Computed values

r²SCAN gives Ta substituting for Ni at the Σ9 (221)[1-10] symmetric tilt grain boundary in CsCl-type NiAl (substituting on the most open Ni site, one solute atom per 0.74 nm²) (remark: not checked against measurements) a segregation energy from a substitutional site in bulk NiAl (negative if bound) of -0.65 eV.